Calculated properties

Q: What does DFT-PBEsol give for Ca3SnTe4 [No. 221] (remark: doubtful: the cell and its end members may not have kept one structure)?
A: The excess enthalpy over a mechanical mixture of Fm-3m SnTe and Fm-3m CaTe is 19.87 meV per atom.